HSE06 predicts that ZrTaN3 in Pnma, No. 62 has a calculated E_g (direct) of 0.47 eV, a bandgap calculated with spin–orbit coupling (SOC) of 0.49 eV, a mass per unit volume of 9.84 g cm⁻³ and a ΔE vs. competing phases of 57 meV per atom. HSE06 predicts that K3Ca2F7 in I4/mmm, No. 139 has a calculated E_g (direct) of 8.26 eV. HSE06 gives LiGaO2 in Pna21 a calculated E_g (direct) of 5.09 eV and a bandgap calculated with spin–orbit coupling (SOC) of 5.09 eV. When it is measured, the band gap is 5.2 eV and the band gap is 5.6 eV (orthorhombic). HSE06 gives Cu2CdSnSeS3 in Cm a calculated E_g (direct) of 0.97 eV and a bandgap calculated with spin–orbit coupling (SOC) of 0.95 eV. HSE06 predicts that LaHf3N5 in Cmcm, No. 63 has a calculated E_g (direct) of 1.21 eV and a bandgap calculated with spin–orbit coupling (SOC) of 0.96 eV. HSE06 gives Cu2InSe2S in C2/m, No. 12 a calculated E_g (direct) of 0.27 eV, a mass per unit volume of 5.36 g cm⁻³ and a ΔE vs. competing phases of 65 meV per atom. HSE06 predicts that MgGeTeO6 in R3, No. 146 has a calculated E_g (direct) of 5.01 eV, a mass per unit volume of 5.13 g cm⁻³ and a ΔE vs. competing phases of 35 meV per atom. r2SCAN gives TlAgZn2S4 in I-42m, No. 121 a calculated E_g (direct) of 0.79 eV. HSE06 predicts that InAlO3 in C2/m, No. 12 has a calculated E_g (direct) of 4.45 eV. r2SCAN predicts that AgZn2O(BO3) in P21/c has a calculated E_g (direct) of 1.58 eV. r2SCAN+U gives FeWO4 in P-1 a calculated E_g (direct) of 1.91 eV and a bandgap calculated with spin–orbit coupling (SOC) of 1.83 eV. HSE06 predicts that Cs2CaI4 in I4/mmm, No. 139 has a calculated E_g (direct) of 4.95 eV. HSEsol gives PbAl2Te4 in P4/nbm, No. 125 a calculated E_g (direct) of 1.82 eV, a mass per unit volume of 5.91 g cm⁻³ and a ΔE vs. competing phases of 5 meV per atom. HSE06 gives Bi2(TeO3)3 in P21/c a calculated E_g (direct) of 4.36 eV, a bandgap calculated with spin–orbit coupling (SOC) of 3.93 eV, a mass per unit volume of 6.14 g cm⁻³ and a ΔE vs. competing phases of 31 meV per atom. HSE06 gives BeCdGe2P4 in I-4, No. 82 a calculated E_g (direct) of 2.03 eV and a bandgap calculated with spin–orbit coupling (SOC) of 1.70 eV. HSE06+D3 predicts that AgCdAlTe3 in Cc, No. 9 has a calculated E_g (direct) of 1.82 eV, a bandgap calculated with spin–orbit coupling (SOC) of 1.65 eV, a mass per unit volume of 5.70 g cm⁻³ and a ΔE vs. competing phases of 15 meV per atom. HSE06 predicts that CsNaS in P4/nmm has a calculated E_g (direct) of 3.73 eV. HSE06 predicts that Fe2Ge3O8 in P4332 has a calculated E_g (direct) of 2.52 eV, a mass per unit volume of 5.32 g cm⁻³ and a ΔE vs. competing phases of 21 meV per atom. HSE06+D3 gives ordered Ga0.5Al0.5N in P3m1, No. 156 a calculated E_g (direct) of 4.43 eV, a bandgap calculated with spin–orbit coupling (SOC) of 4.42 eV, a mass per unit volume of 4.87 g cm⁻³ and a ΔE vs. competing phases of 9 meV per atom. r2SCAN gives SrMg2As2 in P-3m1 a calculated E_g (direct) of 2.22 eV. HSE06 predicts that Zn2Ti3O8 in P6_3mc, No. 186 has a calculated E_g (direct) of 4.20 eV, a mass per unit volume of 4.71 g cm⁻³ and a ΔE vs. competing phases of 48 meV per atom. When ZnTi1.5O4 (alloy, spinel, Fd-3m) is measured, the density is 4.52 g/cm³ (X-ray density). HSE06 predicts that Sr3Al2O6 in P2_1/c, No. 14 has a calculated E_g (direct) of 4.65 eV. As measured, Sr3Al2O6 (Pa-3) has a band gap of 6.3 eV. HSE06 predicts that NaV4O8 in Cm, No. 8 has a calculated E_g (direct) of 1.38 eV. HSE06 gives BaSrInNbO6 in F-43m, No. 216 a calculated E_g (direct) of 5.24 eV.